Calculated properties

tetragonal CaAl2Te4 in P4/nbm, No. 125, -0.5% biaxial strain in the (001) plane | DFT-r2SCAN | total (electronic + ionic) dielectric constant: 12.7